Computed values

Q: What does DFT-r2SCAN give for monoclinic Pt5Pd3Ge4Si4 (space group Cm, #8) (remark: doubtful: it includes the strain energy of another functional's geometry)?
A: The ΔE_mix vs. Pmn21 Pd2GeSi and Pmn21 Pt2GeSi is -19.22 meV/atom.

Q: What does Stillinger-Weber (force field) give for the (100) surface of tetragonal ZnHg2SeTe2 (space group I-4m2, #119) (9.0 Å film)?
A: The surface energy σ is 0.5 J m⁻².